DFT results

Crystal, Symmetry, System, Method, Result
Y3Cu5, Cmcm, (001) surface, r2SCAN, surface energy γ 1.24 J/m²
ZnAl2GeN4, I-42m, -, r2SCAN, high-frequency dielectric constant ε∞ (r2SCAN) 4.87